DFT results

rhombohedral LaAlO3 (R-3c), F on O's site next to a vacancy of Al by HSE06 (remark: the host may rearrange around F_O–v_Al(+1); the host may rearrange around F_O–v_Al(0); a level of F_O–v_Al may be missing) => metastable (+1/0) level relative to the valence band maximum 1.09 eV, metastable (+1/0) level's depth below the conduction band minimum 4.37 eV